First-principles data

Zr3Ir2CuZn2Al (Amm2) by DFT (r2SCAN) -> interband ε2 (3 eV) 14, interband ε2 (5 eV) 10